Computed values

Task: estimate the DFT-r2SCAN result for Dy3Pt2Ga9 in Immm.
Answer: electronic DOS at the Fermi energy 0.27 per eV per atom

Task: estimate the r2SCAN+U+rVV10 result for AgMn5I12 in C2/m.
Answer: electronic DOS at the Fermi energy 0.31 per eV per atom

Q: What does DFT-r2SCAN give for MgZr3N in C2/m?
A: The electronic DOS at the Fermi energy is 0.57 per eV per atom.

Task: estimate the DFT-r2SCAN result for Ta2Rh3Ir3 in Pmmm.
Answer: electronic DOS at the Fermi energy 0.36 per eV per atom

Task: estimate the DFT-r2SCAN result for BaRu4Ge4 in I4/m.
Answer: electronic DOS at the Fermi energy 0.31 per eV per atom

Q: What does DFT-r2SCAN give for full-Heusler Co2HfSn?
A: The electronic DOS at the Fermi energy is 0.18 per eV per atom.

Q: What does DFT-r2SCAN give for Zr6CuP2 in P-62m?
A: The electronic DOS at the Fermi energy is 0.90 per eV per atom.

Q: What does DFT-r2SCAN give for Hf3PN6 in Cmc21?
A: The electronic DOS at the Fermi energy is 0.086 per eV per atom.

Task: estimate the DFT-r2SCAN result for Zr2TiNi4As4 in Pm.
Answer: electronic DOS at the Fermi energy 0.24 per eV per atom

Q: What does DFT-r2SCAN give for MgZr4Pd5 in P4/mmm?
A: The electronic DOS at the Fermi energy is 0.89 per eV per atom.

Task: estimate the DFT-r2SCAN result for U4Tc7Ge6 in Im-3m.
Answer: electronic DOS at the Fermi energy 0.50 per eV per atom

Task: estimate the DFT-r2SCAN result for Pd3CuTe in P21/m.
Answer: electronic DOS at the Fermi energy 0.44 per eV per atom

Q: What does DFT-r2SCAN give for MnCoSb in Fm-3m?
A: The electronic DOS at the Fermi energy is 0.34 per eV per atom.

Q: What does DFT-r2SCAN give for Cr2Co5Ni4 in C2/m?
A: The electronic DOS at the Fermi energy is 0.88 per eV per atom.

Task: estimate the DFT-r2SCAN result for Li2Ag2Al in C2/m.
Answer: electronic DOS at the Fermi energy 0.33 per eV per atom

Q: What does DFT-r2SCAN give for CaZn2Ga in Amm2?
A: The electronic DOS at the Fermi energy is 0.32 per eV per atom.

Task: estimate the DFT-r2SCAN result for RbAu2Pb2 in C2/m.
Answer: electronic DOS at the Fermi energy 0.32 per eV per atom

Task: estimate the DFT-r2SCAN result for La3Cu2Ag in P4/mmm.
Answer: electronic DOS at the Fermi energy 0.74 per eV per atom

Task: estimate the DFT-r2SCAN result for NbV3W4 in P4/mmm.
Answer: electronic DOS at the Fermi energy 0.77 per eV per atom

Task: estimate the DFT-r2SCAN result for YCu2Ga3 in P6/mmm.
Answer: electronic DOS at the Fermi energy 0.25 per eV per atom

Task: estimate the DFT-r2SCAN result for Sr4Mg6F19 in I23.
Answer: electronic DOS at the Fermi energy 0.067 per eV per atom

Q: What does DFT-r2SCAN give for V5Mo4Cr in P4/mmm?
A: The electronic DOS at the Fermi energy is 0.75 per eV per atom.

Task: estimate the DFT-r2SCAN result for Ti6Ge5 in Ibam.
Answer: electronic DOS at the Fermi energy 0.85 per eV per atom

Task: estimate the DFT-r2SCAN result for YZrRuIr in F-43m.
Answer: electronic DOS at the Fermi energy 0.32 per eV per atom